Computed values

TaAgS₂ (P6₃mc) by vdW-DF-cx → energy of formation -0.97 eV/atom
CsCl-type LiAg (Pm-3m) by PBEsol → energy of formation -0.18 eV/atom
SrCaN (P2/m), 1 + 1 superlattice by PBEsol → energy of formation -0.74 eV/atom
ThZn2 (P6/mmm) by PBEsol → energy of formation -0.26 eV/atom